1. CdIn4P4Se (R3m, No. 160): r²SCAN+rVV10 incompressibility 67 GPa
2. TmPt2Cu intermetallic (P4/mmm, No. 123): DFT (r2SCAN) incompressibility 169 GPa
3. KCaP3O9 (P-6c2, No. 188): DFT (r2SCAN) incompressibility 47 GPa
4. sodium thiocyanate (Pnma, No. 62): r²SCAN+rVV10 incompressibility 19 GPa
5. hafnium vanadium germanide Hf24VGe15 (Imm2, No. 44): DFT (r2SCAN) incompressibility 140 GPa
6. cerium zirconium oxide Ce5Zr3O16 (C222, No. 21): DFT (r2SCAN) incompressibility 165 GPa
7. hafnium lead silicide Hf24PbSi15 (Imm2, No. 44): DFT (r2SCAN) incompressibility 147 GPa
8. cesium gold bromide Cs2AuBr5 (P4/mmm, No. 123): r²SCAN+rVV10 incompressibility 15 GPa
9. BaIn2F8 (C2/m): DFT (r2SCAN) incompressibility 106 GPa
10. lanthanum gallium germanide LaGaGe (P3m1, No. 156): DFT (r2SCAN) incompressibility 70 GPa
11. Cs4Au3 intermetallic (I-43d, No. 220): DFT (r2SCAN) incompressibility 11 GPa
12. calcium zinc germanide Ca3Zn2Ge3 (Cmcm, No. 63): DFT (r2SCAN) incompressibility 58 GPa